Computed values

compound & symmetry & system & functional & result \\
\hline
Sc3HfAl2C2 & P3m1 & at the lattice parameters of Sc3HfSn2C2 & LAK & mean density of states in a window of roughly ±0.2 eV centred on EF 0.435 states/eV per atom \\
Nb3IrPt2 & P4/mmm & - & OFR2 & mean density of states in a window of roughly ±0.2 eV centred on EF 0.661 states/eV per atom \\
Nb4B2SnTe & P-6m2 & uniaxial strain ε = +2.4% along [11-20] & MS-PBEl & mean density of states in a window of roughly ±0.2 eV centred on EF 0.376 states/eV per atom; strain energy 4.616 meV/atom; uniaxial tensile stress (negative in compression) 4.202 GPa \\
WGa3 & Pmm2 & - & WC+SOC & mean density of states in a window of roughly ±0.2 eV centred on EF 0.376 states/eV per atom; average band velocity magnitude at EF 5.103 10⁵ m/s \\
Ba4LiZn & P4/mmm & - & r2SCAN & mean density of states in a window of roughly ±0.2 eV centred on EF 1.176 states/eV per atom; ħω_p (directional average) 2.434 eV; ab-plane unscreened plasma frequency 2.571 eV; Drude plasma energy ħω_p along the c axis 2.135 eV; product of resistivity and electron mean free path, averaged over directions 28.91 10⁻¹⁶ Ω m²; resistivity–mean free path product in the basal plane 24.63 10⁻¹⁶ Ω m² \\
CdY2Ag & P4/mmm & - & HSE06 & mean density of states in a window of roughly ±0.2 eV centred on EF 0.601 states/eV per atom; average band velocity magnitude at EF 5.093 10⁵ m/s \\
shandite-type Ni3In2Se2 & - & under 16 GPa pressure & PBEsol & mean density of states in a window of roughly ±0.2 eV centred on EF 0.445 states/eV per atom \\
LaAgZnGa2 & I-4m2 & - & r2SCAN & mean density of states in a window of roughly ±0.2 eV centred on EF 0.364 states/eV per atom \\